DFT results

crystal & space group & case & functional & result \\
\hline
CeCdCuO4 & I4mm & - & GGA-PBEsol & mean atomic volume 12.3 A^3/atom \\
In5Ga3S8 & P3m1 & - & r2SCAN+D3(BJ) & computed band gap E_g 1.31 eV \\
AlAsO4 & P3121 & (0001) in-plane biaxial strain of +1.5% & PBE0@PBE & computed direct gap E_g,dir 6.808 eV \\
NbW2Mo & Pm & +1.5% uniaxial strain along [100], other dimensions held & r²SCAN & mean NN distance 2.761 angstrom; min. Mo–1NN distance 2.760 angstrom; longest Mo bond length in the first coordination shell 2.805 angstrom \\